Computed values

| Formula | Theory | Remark | High-frequency dielectric constant | Static dielectric constant ε0 |
|---|---|---|---|---|
| glassy germanium-oxygen (33.3 at.% Ge and 66.7 at.% O) | r2SCAN+rVV10 | a learned potential made the glass | 2.64 | 5.57 |